crystal  symmetry  case  method  remark  result  experiment
(100) tetragonal CoSn4 surface  P4/nbm, no. 125  12.4 Å slab  r²SCAN+rVV10  doubtful: it includes the strain energy of another functional's geometry  surface energy per unit area 1.03 J/m²  -
(11-20) rhombohedral Be6NiZn surface  R-3m, no. 166  5.5 Å slab  hybrid DFT (HSE06)  -  calculated band-gap energy 0.00 eV  -
Zn3Ga2Ge3N8  P-4  neutral Ge vacancy (site 2 of 2), 32-atom cell, from the pure elements  PET-OMat-S+D3(BJ) (machine-learned potential)  -  energy of formation 7.70 eV  -
(110) tetragonal Nb2CrRu surface  P4/mmm, no. 123  8.7 Å slab  mBEEF  doubtful: the cells may be in different spin or electronic states, so their differences needn't come from the stated change  work function Φ 4.52 eV  -
hexagonal dinickel germanide  P-62m, no. 189  neutral missing Ge atom (V_Ge) (site 1 of 2), 27-atom simulation cell, Ge-rich chemical potentials  DFT (PBEsol)  -  energy of formation 2.64 eV  -
PtAg3  -  slab model of the (11-20) surface, ~8 Å thick ({110} of the parent cubic lattice), outermost Ag replaced by Au  hybrid DFT (HSE06)  doubtful  density of states N(E) averaged over approximately EF ± 0.2 eV 0.267 states/eV per atom  -
hexagonal tungsten ditelluride  P-6m2, no. 187  isolated sheet, 3-layer  DFT (LDA)  -  calculated band-gap energy 1.02 eV  WTe2 (1T', 6-layer polytype): band gap 0.06 eV (quantum spin Hall monolayer on bilayer graphene/6H-SiC, ARPES)
trigonal Hf2CuZn6  P-3m1, no. 164  neutral missing Zn atom (V_Zn), 27-atom supercell, referenced to the pure elements  PET-OMat-S (machine-learned potential)  -  energy of formation 0.52 eV  -
AlB2-type chromium diboride  -  Sn dopant on a Cr site (Sn_Cr), 1 of 8 replaced  hybrid DFT (HSE06)  -  density of states N(E) averaged over approximately EF ± 0.4 eV 0.193 states/eV per atom; spin polarization P close to the Fermi level 31.14 %; net magnetic moment of the simulation cell (spin only) 16.8 Bohr magnetons; max. atomic spin moment ms 2.652 Bohr magnetons  -
monoclinic Co2Pd2Ni5  C2/m, no. 12  -  DFT (PBEsol)  -  magnetization M 0.84 μB per atom  -
MgCdS2  Pna21  (010) surface, 8.1 Å film  DFT (PBEsol)  -  surface energy per unit area 0.49 J/m²  -
(10-10) trigonal Cu4Al surface  P-3m1, no. 164  9.1 Å slab  HSE12s  -  calculated band-gap energy 0.00 eV  -